DFT results

Calculations on a C$_\text{La}$ center in hexagonal La$_{2}$O$_{3}$ (P-3m1) with HSE06 (remark: C_La(-3) can rearrange into a lower defect; C_La can rearrange into a lower defect; the host may rearrange around C_La(-4); the host may rearrange around C_La(-3)) yield a (-3/-4) level relative to the valence band maximum of 4.30 eV and a (-3/-4) level's depth below the conduction band minimum of 1.01 eV. Calculations on an As$_\text{Ge}$ center in Ca$_{3}$Ge$_{4}$ (P6$_{3}$/m) (12i site at (0.09, 0.35, 0.1)) with HSE06 yield a (+1/0) level relative to the valence band maximum of 0.68 eV and a (+1/0) level's depth below the conduction band minimum of 0.01 eV. With r2SCAN+rVV10 with HSE06 band edges, we obtain for a V$_\text{Sb}$ center in Na3As-type Rb$_{3}$Sb (remark: further charges may be stable) a (+2/+1) level relative to the valence band maximum of 0.21 eV, a (+2/+1) level's depth below the conduction band minimum of 0.44 eV, a (+1/0) level relative to the valence band maximum of 0.63 eV and a (+1/0) level's depth below the conduction band minimum of 0.02 eV. With HSE06, we obtain for Se vacancy in BaCu2Se2 (Pnma) (site 4c at 0.34 0.25 0.46) a (+2/0) level relative to the valence band maximum of 0.43 eV, a (+2/0) level's depth below the conduction band minimum of 1.26 eV, a (0/-1) level relative to the valence band maximum of 1.45 eV and a (0/-1) level's depth below the conduction band minimum of 0.23 eV.